{"formula": "ScZn2In", "sg": "P4/mmm", "xc": "HSE06", "remark": "doubtful: it includes the strain energy of another functional's geometry", "E_f [eV per atom]": -0.32}
{"formula": "NbTiMo4", "sg": "Cmm2", "xc": "r2SCAN+D3(BJ)-ATM+SOC", "electronic density of states near the Fermi level (within about 0.2 eV) [states/eV per atom]": 0.781}
{"formula": "CaPb2Br6", "sg": "R-3m", "xc": "r2SCAN+rVV10", "lowest zone-center optical phonon frequency (negative if imaginary) [cm⁻¹]": 14.90}
{"formula": "T′-lanthanum cuprate", "case": "-1% isotropic strain within the (001) plane", "xc": "r2SCAN", "lattice parameter a [Å]": 3.951, "lattice parameter c [Å]": 12.71, "calculated density [g/cm³]": 6.784, "average nearest-neighbor distance [Å]": 2.197, "smallest first-neighbour distance of copper [Å]": 1.976, "distance from Cu to its farthest first-shell neighbor [Å]": 1.976, "measured": "unstrained La2CuO4 (Cmce): density 7.03 g/cm³ (single crystal, annealed in N2); unstrained La2CuO4 (K2NiF4 type, I4/mmm): a = 3.77, c = 13.25 Å"}
{"formula": "La2NiCuGe2", "sg": "P-6m2", "xc": "HISS+SOC", "electronic density of states near the Fermi level (within about 0.2 eV) [states/eV per atom]": 0.324}
{"formula": "YZnGa3", "sg": "I4mm", "xc": "PBEsol", "calculated density [g/cm³]": 6.672, "average nearest-neighbor distance [Å]": 2.567, "lattice parameter a [Å]": 4.157, "lattice parameter c [Å]": 10.47, "avg. NN distance at the Y site (16 neighbors) [Å]": 3.254}
{"formula": "tetraarsenic pentasulfide", "sg": "P21", "xc": "rVV10", "lowest zone-center optical phonon frequency (negative if imaginary) [cm⁻¹]": 25.80}
{"formula": "HfPd2Cu", "sg": "I4/mmm", "xc": "r2SCAN", "E_f [eV per atom]": -0.65}